rev-vdW-DF2//r2SCAN+rVV10 run on Mo(110) (clean surface), MoCl5 adsorbed on a full inhibitor layer of aniline (bound by aniline → C6H6N* + ½ H2; 2.6 per nm²), less one molecule per cell,, 1.54 nm² cell (remark: not checked against measurements) finished: molecular adsorption energy (negative if bound) = -5.90 eV
rev-vdW-DF2//r2SCAN+rVV10 run on native oxide of Co metal (wurtzite CoO(0001) model, 5.7 bridging OH groups per nm²), MoOF4 adsorbed, 1.40 nm² cell (remark: not checked against measurements; includes a rearrangement of the surface; this method nearly closes the oxide's gap) finished: molecular adsorption energy (negative if bound) = -2.55 eV
r2SCAN+rVV10 run on amorphous HfO2 with 6.7 OH/nm², benzotriazole adsorbed, 1.19 nm² cell (remark: not checked against measurements; one patch of a glass that a learned potential made) finished: molecular adsorption energy (negative if bound) = -1.60 eV
ωB97M-V//r2SCAN+rVV10 run on amorphous Al2O3 with 7.2 OH/nm², MoO2Cl2 adsorbed on a full inhibitor layer of isopropanol (bound by iPrOH + OH* → C3H7O* + H2O; 3.6 per nm²), 1.11 nm² cell (remark: not checked against measurements; one patch of a glass that a learned potential made; the slab has a lower form) finished: molecular adsorption energy (negative if bound) = -0.66 eV
optB88-vdW//r2SCAN+rVV10 run on Cu(111) (clean surface), HfCl4 adsorbed on a full inhibitor layer of methanethiol (bound by MeSH → CH3S* + ½ H2; 6.1 per nm²), less one molecule per cell,, 1.48 nm² cell (remark: not checked against measurements; the inhibitors move aside, over an unknown barrier) finished: molecular adsorption energy (negative if bound) = -1.72 eV
optB88-vdW//r2SCAN+rVV10 run on amorphous SiO2 with 4.1 OH/nm², MoO2Br2 adsorbed on a full inhibitor layer of bis(dimethylamino)dimethylsilane (bound by SiMe2(NMe2)2 + H* → SiC4H12N* + C2H7N; 2.1 per nm²), 1.45 nm² cell (remark: not checked against measurements; one patch of a glass that a learned potential made; the slab has a lower form) finished: molecular adsorption energy (negative if bound) = -0.83 eV
HSE06-D3(BJ)//r2SCAN+rVV10 run on amorphous Ta2O5 with 4.7 OH/nm², HfCl4 adsorbed on a full inhibitor layer of bis(dimethylamino)dimethylsilane (bound by SiMe2(NMe2)2 + H* → SiC4H12N* + C2H7N; 3.1 per nm²), 1.27 nm² cell (remark: not checked against measurements; one patch of a glass that a learned potential made; the slab has a lower form) finished: molecular adsorption energy (negative if bound) = -0.53 eV
optB88-vdW//r2SCAN+rVV10 run on W(110) (clean surface), bis(ethylcyclopentadienyl)ruthenium adsorbed on a full inhibitor layer of acetylacetone (enol) (bound by Hacac → C5H7O2* + ½ H2; 2.7 per nm²), 1.48 nm² cell (remark: not checked against measurements) finished: molecular adsorption energy (negative if bound) = -0.96 eV
optB88-vdW//r2SCAN+rVV10 run on Ru(0001) (clean surface), bis(2,4-dimethylpentadienyl)ruthenium adsorbed on a full inhibitor layer of butanethiol (bound by BuSH → C4H9S* + ½ H2; 5.7 per nm²), less one molecule per cell,, 1.57 nm² cell (remark: not checked against measurements) finished: molecular adsorption energy (negative if bound) = -0.87 eV
rev-vdW-DF2//r2SCAN+rVV10 run on amorphous Si3N4 surface with 4.3 NH2 nm⁻² and 4.3 NH nm⁻², bis(ethylcyclopentadienyl)ruthenium adsorbed on a full inhibitor layer of butanal (bound by butanal → C4H8O*; 0.9 per nm²), 1.16 nm² cell (remark: not checked against measurements; one patch of a glass that a learned potential made; the slab has a lower form) finished: molecular adsorption energy (negative if bound) = -0.96 eV
optB88-vdW//r2SCAN+rVV10 run on TiN(100) (clean surface), tricarbonyl(trimethylenemethane)ruthenium adsorbed on a full inhibitor layer of aniline (bound by aniline → C6H6N* + ½ H2; 4.5 per nm²), 1.78 nm² cell (remark: not checked against measurements; its electronic state is in doubt) finished: molecular adsorption energy (negative if bound) = -0.53 eV